Computed values

SrMgSbH (P3m1), temperature: 600, doping: 20
functional: a relaxation time of 10 fs in r²SCAN with spin-orbit coupling
(S²σ)_max for electron doping (CRTA, τ = 10 fs, T = 600 K): 51.6 μW/(cm K²)
peak thermoelectric power factor (PF) for holes at 600 K with a constant relaxation time of 10 fs: 19.4 μW/(cm K²)

HfSeS (P3m1), temperature: 600, doping: 21
functional: a relaxation time of 10 fs in r²SCAN with spin-orbit coupling
(S²σ)_max for electron doping (CRTA, τ = 10 fs, T = 600 K): 75.7 μW/(cm K²)
peak thermoelectric power factor (PF) for holes at 600 K with a constant relaxation time of 10 fs: 22.3 μW/(cm K²)

K2CuAs (Cmcm)
functional: a relaxation time of 10 fs in r²SCAN with spin-orbit coupling
(S²σ)_max for electron doping (CRTA, τ = 10 fs, T = 600 K): 12.2 μW/(cm K²)
peak thermoelectric power factor (PF) for holes at 600 K with a constant relaxation time of 10 fs: 18.7 μW/(cm K²)

CaSiH6 (R-3m), temperature: 600, doping: 21
functional: a relaxation time of 10 fs in r²SCAN with spin-orbit coupling
(S²σ)_max for electron doping (CRTA, τ = 10 fs, T = 600 K): 7.5 μW/(cm K²)
peak thermoelectric power factor (PF) for holes at 600 K with a constant relaxation time of 10 fs: 69.2 μW/(cm K²)

1T-Sc2CCl2 (P-3m1), temperature: 600, doping: 21
functional: a relaxation time of 10 fs in r²SCAN with spin-orbit coupling
(S²σ)_max for electron doping (CRTA, τ = 10 fs, T = 600 K): 46.1 μW/(cm K²)
peak thermoelectric power factor (PF) for holes at 600 K with a constant relaxation time of 10 fs: 30.3 μW/(cm K²)

kesterite Cu2ZnSiTe4, temperature: 600, doping: 20
functional: a relaxation time of 10 fs in r²SCAN with spin-orbit coupling
(S²σ)_max for electron doping (CRTA, τ = 10 fs, T = 600 K): 16.2 μW/(cm K²)
peak thermoelectric power factor (PF) for holes at 600 K with a constant relaxation time of 10 fs: 18.1 μW/(cm K²)